Simulation summary

formula & space group & case & theory & remark & result \\
\hline
bixbyite In2O3 & #206 & F–N defect pair (FO–NO), charge +1, spin 1/2, about C1 symmetry, nucleus: In with 1 N at 2.11 Å, 4 O at 2.16 to 2.19 Å and 1 F at 2.28 Å, 2.11 Å from the atom with the most spin & PBEsol on HSE06 geometries & - & quadrupolar coupling constant C_Q of ¹¹⁵In -233 MHz; spin-up minus spin-down electron count in the atom's Voronoi cell -0.006 electrons \\
interstitial H near the interface of amorphous HfO2 on amorphous In3GaZn2O8 & - & 6.2 Å into the amorphous HfO2 from interface 2, bonded to 1 O at charge +1, bonded to 3 Hf at charge -1 & HISS & one site in one model; shallow levels aren't counted & stable charge q between the valence and conduction band edges of a-In3GaZn2O8 1 e \\